Simulation summary

Crystal  Symmetry  System  Functional  Remark  Result
tetragonal (P42/nmc) HfO2 with Ce on 12.5% of the cation sites  -  clamped to the polar phase's (001) plane at 0% biaxial strain, in its own lowest orientation, one quasi-random Hf28Ce4O64 cell  LDA  not checked against measurements; the tetragonal cell is distorted, and is tetragonal only on average  computed bandgap energy (counting any defect levels) 2.14 eV
ZnInGaO4  R3m, #160  indium-site gadolinium (GdIn)  DD-RSH-CAM  not converged with the cell's size; the carriers may be the host's own; a charge may not be stable; the host's gap may be too wide; 4f levels left out  (2+/+) charge transition level above the VBM 0.76 eV; (2+/+) charge transition level below the CBM 3.71 eV; (+/0) charge transition level above the VBM 1.11 eV; (+/0) charge transition level below the CBM 3.35 eV
diamond-cubic Ge  Fd-3m, #227  substitutional oxygen impurity (OGe), 1×10²⁰ defects per cm³ at 300 K, -1 charge state, spin 1/2, O relaxed to an interstitial-like position next to its vacated site, excluding scattering by free carriers, within the relaxation time approximation  HSE06 (partly with r2SCAN force constants) + T-matrix and Boltzmann transport  the same calculation in r2SCAN missed its lab check on dopants that give free carriers; leaves out scattering by the defect's spin or reorientation; from a small supercell, whose images affect the defect strongly; rough, as an atom is too loosely held to be harmonic  frequency below which phonons carry 50% of the heat 0.85 THz; phonon mean free path at 50% cumulative thermal conductivity 980 nm
a-InGaZnO (In:Ga:Zn = 2:1:1)  -  In atom (bonded to 6 O; 3.95 Å from the defect) at an O vacancy holding one H (charge +1; as H on metal; the missing O was bonded to 2 Ga and 1 Zn; nearest metals Ga at 1.8 Å, Zn at 1.9 Å, Ga at 2.6 Å, Ga at 2.7 Å and Ga at 3.7 Å)  r²SCAN  such values missed their lab check, which had only other elements; a learned potential made the glass  ¹¹⁵In NQCC (C_Q) -134 MHz; electric field gradient asymmetry parameter 0.56
native cobalt oxide, modelled as wurtzite CoO(0001) with 5.7 bridging OH/nm²  -  reaction [C5H7O2]* + HfCl4 → Cl* + [C5H7O2]HfCl3* at a full inhibitor layer of acetylacetone (enol) (bound by Hacac + OH* → C5H7O2* + H2O; 2.8 per nm²), 1.40 nm² slab cell, gas phase at 10 Pa  transition-state theory on rev-vdW-DF2//r2SCAN+rVV10  not checked against measurements; from a constrained structure, not a true saddle; other bonds change too; this method nearly closes the oxide's gap; with estimated vibrations  base-10 logarithm of the per-site net rate in s⁻¹ at 150 °C, assuming no competing reactions 4.1; base-10 logarithm of the per-site net rate in s⁻¹ at 250 °C, assuming no competing reactions 4.1; base-10 logarithm of the per-site net rate in s⁻¹ at 350 °C, assuming no competing reactions 3.9
Be-doped GaN (P63mc, 1.39% of Ga sites substituted, 6.1×10²⁰ cm⁻³)  -  neutral dopants arranged periodically, fixed undoped r2SCAN cell, without spin-orbit interaction  LAK on r2SCAN geometries  the same calculation in HSE06 missed its lab check  computed energy gap change due to doping, between the band edges of host character -0.013 eV
amorphous In-Ga-Zn oxide (In:Ga:Zn = 1:3:6)  -  O atom (neighbours Ga at 1.89 Å (which has 5 O), Zn at 1.99 Å (4 O), In at 2.13 Å (6 O), In at 2.48 Å (6 O)), defect-free, quenched sample 4, 1 eV broadening, energy scale calibrated to ZnO's measured peak  r2SCAN with half a core hole  not checked against measurements; a learned potential made the glass  cross section at the 1st of 3 maxima in the O K-edge NEXAFS spectrum 0.98 Mb; oxygen K-edge photoabsorption cross section at peak 2 of 3 0.97 Mb; O K-edge XANES peak cross-section (peak 3 of 3) 1.16 Mb
interstitial H in amorphous In-Ga-Zn oxide (In:Ga:Zn = 3:1:1)  -  168-atom sample no. 5, Fermi level at the conduction band minimum, against ½H2  HISS  a learned potential made the glass; not checked against measurements; includes a lasting rearrangement of the glass  lowest formation energy over all sites for a hydroxyl next to two trapped electrons at charge -1 -0.40 eV
gaseous Al(allyl)Cl2  -  -  PBE0-D3(BJ)  -  r_min(Al–C), centre to ligand 1.943 Å; longest Al-C bond length, centre to ligand 2.737 Å; d_Al-Cl (central atom-ligand bond) 2.093 Å; intrinsic atomic orbital charge on the central Al 1.06 e; net Bader charge on the Al center 2.37 e
Cl⁻ formation from gaseous PCl2(SH) by electron-induced ion-pair dissociation, leaving PCl(SH)⁺  -  -  CCSD(T)//ωB97X-D3(BJ)  not checked against measurements  thermochemical onset at 0 K 7.59 eV
amorphous Si3N4 with 4.3 NH2 and 4.3 NH per nm²  -  reaction N-H* + WCl5 → N-WCl4* + HCl, 1.16 nm² cell, gas at 10 Pa  transition-state theory on rev-vdW-DF2//r2SCAN+rVV10  this method missed its lab check on sticking probabilities; includes a surface proton's move; its edge-sharing tetrahedra may be unusually reactive; one patch of a glass that a learned potential made; other bonds change too; the slab has a lower form  Ea(from adsorbed state, 250 °C) in the Arrhenius rate law 0.73 eV; log k (base 10, k in s⁻¹) for the surface reaction from the adsorbed state at 250 °C 6.0
non-crystalline In-Zn oxide of metal composition In:Zn = 1:5  -  In atom (bonded to 5 O; 2.91 Å from the defect) at interstitial H (charge +1; as a hydroxyl; nearest metals Zn at 2.3 Å, Zn at 2.4 Å, Zn at 2.4 Å, Zn at 2.5 Å and Zn at 2.9 Å)  r²SCAN  not checked against measurements; a learned potential made the glass; includes a lasting rearrangement of the glass; without the cell's charged background, about 0.2 eV higher per unit of positive charge; with the core hole its sign may differ  initial-state ΔBE(In 1s) vs. the In mean in the defect-free film 0.26 eV; initial-state In 1s core-level binding energy shift relative to the same atom in the defect-free structure -0.19 eV
V_O–2H complex near the a-Al2O3/bixbyite In2O3(001) interface  -  1.9 Å into the a-Al2O3 from interface 1  HISS  one site in one model; includes a wider rearrangement of the stack; a lower structure may be missing; not checked against measurements  binding energy against dissociation into 2 free H atoms (positive = bound), with charge +2 conserved 4.12 eV; binding energy (positive if bound) relative to 2 free H atoms (Fermi level at the CBM of bixbyite In2O3) 4.12 eV
clean GaN(10-10) surface  -  C atom (in C2H5O; bonded to 2 H, O and C) of reacted EtOH (split into C2H5O (on Ga) and H (on N)), surface coverage 1.01 nm⁻²  HSE06 ΔSCF on r2SCAN+rVV10 geometries  not checked against measurements; other products may be lower  core-level C 1s binding-energy shift (relative to C bonded to 2 H, O and C in gaseous EtOH) -1.85 eV
thermal ALD of TaN on N-terminated ε-TaN(10-11) from TaF5, then H2, then NH3  -  doses: 10 Pa for 2 s then 100 Pa for 10 s then 100 Pa for 10 s, with 5 s purges  a mean-field microkinetic model on RPBE//rev-vdW-DF2 (worse than guessing on published processes)  this model missed its lab check; the model lacks some of a nitride's states, so a lack of growth may be false; no growth of TaN; that may be false, as this functional puts deposition too far uphill; not yet steady  net N GPC at 200 °C 0.083 atoms/nm²; net Ta GPC at 200 °C 0.021 atoms/nm²
reaction RhH(PF3)4(g) + AlH3(N(CH3)3)(g) → RhAl(s) + N(CH3)3(g) + 4 PF3(g) + 2 H2(g)  -  -  CCSD(T) with measured sublimation enthalpies and rev-vdW-DF2's formation energy of the solid  -  reaction enthalpy ΔH at T = 298 K -0.13 eV